Computed values

According to TM, a neutral rhodium vacancy defect (next to 4 Hf, 1 Mg and 3 Zn) in rhombohedral MgHf2Rh4Zn in R-3m (periodic cell with 32 atoms) has a density of states within about 0.4 eV of the Fermi energy of 0.361 states/eV per atom. According to GGA-PBEsol, VAu6Ag in P4/mmm has a density of states within about 0.4 eV of the Fermi energy of 0.720 states/eV per atom and a maximum local spin moment of 2.462 μ_B. According to r²SCAN, a substitutional copper impurity at the rhodium site in triclinic Rh2Pd13 in P-1 (1 out of 4) (remark: doubtful: the run may have ended in a false, metastable or unconverged electronic or spin state) has a density of states within about 0.4 eV of the Fermi energy of 1.565 states/eV per atom. According to MS-PBEl, a substitutional aluminum impurity at the palladium site in merenskyite (palladium ditelluride) (1 out of 9) has a density of states within about 0.4 eV of the Fermi energy of 0.449 states/eV per atom. At the vdW-DF2 level, a substitutional rhodium impurity at the platinum site in Cu3Au-type PtCu3 (1 out of 8) shows a density of states within about 0.4 eV of the Fermi energy of 0.533 states/eV per atom. At the r2SCAN-L level, cubic Ti3Sn in Pm-3m shows a density of states within about 0.4 eV of the Fermi energy of 1.463 states/eV per atom. At the SOGGA11 level, a substitutional rhenium impurity at the molybdenum site in trigonal VMoC in P3m1 (with 11.1% rhenium) shows a density of states within about 0.4 eV of the Fermi energy of 0.536 states/eV per atom. At the r2SCAN+rVV10 level, a neutral carbon vacancy defect (site 1 of 2) in rhombohedral Ti5C4O in R-3m (periodic cell with 40 atoms) shows a density of states within about 0.4 eV of the Fermi energy of 0.334 states/eV per atom.